Computed values

the reaction MoO(OH)(g) + e⁻ → Mo(OH)⁻(g) + O(g) was studied in CCSD(T)//ωB97X-D3(BJ) (remark: not checked against measurements; some of this molecule's thresholds have a large triples correction), where its 0 K thermochemical limit for the reaction equals 5.98 eV. Within ωB97M-V//ωB97X-D3(BJ), electron-impact ion-pair formation from gas-phase AlHF giving AlF⁺ and H⁻ (remark: not checked against measurements) is found to have a 0 K thermochemical limit for the reaction of 10.22 eV.